Computed values

diamond-cubic Ge (Fd-3m), N on Ge's site next to interstitial O, at the measured lattice, charge 0, spin 1/2, about C1 symmetry, nucleus: Ge with 4 Ge at 2.44 to 2.45 Å, 2.45 Å from the atom with the most spin
functional: HSE06
remark: rough, as it's sensitive to the k-mesh; the isotropic part lacks core polarization
isotropic hyperfine coupling A_iso of the ⁷³Ge nucleus: -2.82 MHz
⁷³Ge dipolar hyperfine constant T (A∥ = a_iso + 2T): -2.08 MHz